Calculated properties

crystal	space group	system	functional	remark	result
MgPd$_{3}$O$_{6}$	Cmmm	-	r²SCAN	-	a 7.089 angstrom; cell length b 9.878 angstrom; unit-cell edge length c 3.130 angstrom
Mg$_{5}$PdAg$_{4}$	P4/mmm	-	rev-vdW-DF2	-	DOS within ~0.2 eV of E$_{F}$ 0.309 states/eV per atom
L21 MnFe$_{2}$Al	-	(110) face, 4.0 Å film	vdW-DF-cx	not the ground state; doubtful: it includes the strain energy of another functional's geometry	surface formation energy 2.87 J/m^2
BaCuSn2	Cmcm	(001) surface, 6.9 Å film	PBEsol	-	surface formation energy 0.83 J/m^2
Cs$_{2}$SO$_{3}$	P$\bar{3}$m1	-	HSE06	-	a 6.470 angstrom; unit-cell edge length c 7.943 angstrom; theoretical density 3.989 g/cm³; ⟨d$_{NN}$⟩ 2.072 angstrom; S–neighbour distance averaged over the 3 closest atoms 1.519 angstrom
Li3NbO4	P2/c	Pb substituting for Li (site 2 of 3), 1 in 12	DD-r²SCANH	-	calculated largest spacing between adjacent energy levels near the Fermi level 3.194 eV; calculated energy separation between the highest filled and lowest empty states 3.194 eV; total spin moment m$_{s}$ of the cell 1 μ_B; largest local magnetic moment (spin contribution) 0.528 μ_B
NaLi$_{2}$Sc$_{6}$Nb$_{3}$N$_{12}$	Fmm2	-	sX-LDA	doubtful: it includes the strain energy of another functional's geometry	ΔE$_{mix}$ vs. Fmm2 LiSc$_{2}$NbN$_{4}$ and Fmm2 NaSc$_{2}$NbN$_{4}$ -0.292 meV per atom
iron tetranitride (FeN$_{4}$)	P$\bar{1}$	(110) face, 5.3 Å film	PBEsol	-	electron work function 5.59 eV
SrCa$_{3}$AgPd$_{3}$	Pmm2	-	MACE-MPA-0 (machine-learned potential)	-	Voigt–Reuss–Hill shear modulus 18.49 GPa; polycrystalline Young's modulus (Hill) 48.72 GPa; largest normal-mode wavenumber at the simulation cell's Brillouin-zone center 182.6 cm⁻¹; ΔE$_{mix}$ vs. P4/mmm SrCa$_{3}$Pd$_{4}$ and P4/mmm SrCa$_{3}$Ag$_{4}$ 0.549 meV per atom; ν$_{H}$ 0.317; polycrystalline longitudinal elastic wave velocity v$_{l}$ 3.533 km/s
YbCdSn	P$\bar{6}$2m	(10$\bar{1}$0) face, 12.9 Å film	r²SCAN	-	electron work function 3.48 eV
ScTiNi	Pnma	(001) face, 14.7 Å film	vdW-DF2	-	electron work function 3.41 eV
Sr$_{2}$Ir$_{3}$CuGa$_{4}$	P$\bar{4}$m2	-	HSE06	-	DOS within ~0.4 eV of E$_{F}$ 0.360 states/eV per atom
TaVMo$_{2}$O$_{11}$	R3m	freestanding sheet, 2 layers	HSE06+D3	-	cleavage energy 0.47 J/m^2
Rh$_{7}$Co$_{2}$	P$\bar{3}$1m	(0001) face, 12.8 Å film	PBEsol	not the ground state	total magnetic moment per atom 0.61 Bohr magnetons per atom
Sr$_{2}$IrPdO$_{6}$	P$\bar{1}$	point defect $\mathrm{V_{Sr}}$ (q = 0), 30-atom cell	vdW-DF-cx	-	DOS within ~0.4 eV of E$_{F}$ 0.531 states/eV per atom; electron spin polarization in an energy window around E$_{F}$ 13.55 %; total spin moment m$_{s}$ of the cell 6.029 μ_B; largest local magnetic moment (spin contribution) 0.909 μ_B
Hf$_{5}$TaC$_{6}$	C2/m	(010) face, 9.7 Å film	r²SCAN	-	calculated bandgap 0.00 eV
Ruddlesden-Popper Rb$_{3}$Cd$_{2}$Cl$_{7}$	-	(100) face, 7.8 Å film	PBEsol	-	VBM depth below vacuum 6.02 eV
Sn$_{5}$S$_{8}$Se$_{2}$	C2/m	-	rVV10	-	Voigt–Reuss–Hill shear modulus 19.72 GPa; polycrystalline Young's modulus (Hill) 49.96 GPa; ν$_{H}$ 0.267
MgPb2S2Se	P-3m1	(10-10) surface, 14.0 Å film	r²SCAN	-	surface formation energy 0.42 J/m^2
iron tetraboride (FeB$_{4}$)	Pnnm	(010) face, 5.3 Å film	LDA	-	DOS within ~0.2 eV of E$_{F}$ 0.426 states/eV per atom; electron spin polarization in an energy window around E$_{F}$ -33.43 %; largest local magnetic moment (spin contribution) 0.614 μ_B
SrPd$_{2}$In	P6$_{3}$/mmc	-	PBEsol	-	B$_{0}$ 49 GPa
BaPdP	P63/mmc	-	PBEsol	-	E$_{f}$ -0.99 eV per atom
Ba$_{2}$Sn$_{3}$S$_{8}$	C2/m	point defect $\mathrm{As_{S}}$ (site 2 of 3), 1 in 16	r²SCAN	-	a 15.18 angstrom; cell length b 7.729 angstrom; unit-cell edge length c 6.600 angstrom; mean dopant-site bond length (CN = 2) 2.653 angstrom; per-atom volume change ΔV/V$_{0}$ 1.147 %
Sr$_{2}$PdCuAs$_{4}$	-	thin film exposing the (110) face, about 8 Å thick (on the ordered crystal's own axes)	r²SCAN	-	DOS within ~0.2 eV of E$_{F}$ 0.430 states/eV per atom